Calculations on Ta3CN in P3m1, No. 156 with r2SCAN+rVV10 yield a density of 15.13 g/cm³, an energy above competing phases of 127 meV/atom, a cohesive energy of 8.38 eV/atom and a states at Fermi level of 0.14 per eV per atom.